## lone yttrium atom on a free-standing one-layer 1T-PtS2 membrane with two S vacancies, one in each face and as near each other as possible, as adsorbed
r²SCAN+rVV10 results
net atomic charge of Y from Bader analysis: 1.92 e
Hirshfeld spin population of Y, N↑ − N↓: 0.01 μB
total magnetization: 1 μB
nearest-neighbor Y–S distance: 2.59 Å
nearest-neighbor Y–Pt distance: 2.62 Å

## W(110) with 0.9 I/nm² on the terrace, etch step *W + *I → WI(g) (the W is an adatom, and takes I from the terrace), periodic surface cell, 1.13 nm² in area
rev-vdW-DF2//r²SCAN+rVV10 results
remark: not checked against measurements; the open-shell product is less sure
E_rxn to the isolated products: 7.84 eV
desorption energy of the product molecule: 7.32 eV

## orthorhombic (Pca2_1) Hf0.5Zr0.5O2(001) ferroelectric capacitor with Mo(110) electrodes at zero bias, 8 cation planes thick, ordered alloy, bcc Mo strained to fit the film, abrupt single-domain model, polarization counted from cubic fluorite, with Ti in place of the metal of the electrode's first plane at its top interface, polarized toward the top interface, planes counted from the interface that the polarization points away from
r²SCAN+rVV10 results
remark: not checked against measurements
out-of-plane component of the cation–anion relative polar displacement for cation layer 2: 0.22 Å
out-of-plane component of the cation–anion relative polar displacement for cation layer 3: 0.23 Å
out-of-plane component of the cation–anion relative polar displacement for cation layer 4: 0.23 Å
out-of-plane component of the cation–anion relative polar displacement for cation layer 5: 0.24 Å
out-of-plane component of the cation–anion relative polar displacement for cation layer 6: 0.23 Å
out-of-plane component of the cation–anion relative polar displacement for cation layer 7: 0.22 Å

## cubic ScAl (space group Pm-3m, no. 221), Au diffusing by the vacancy mechanism, substitutional on the Al site, paired with V_Al
RPBE on r²SCAN geometries results
remark: the same calculation in r2SCAN missed its lab check; the whole cell distorts, so it may depend on the cell's size; an upper bound
Ea for diffusion at constant cv: 2.27 eV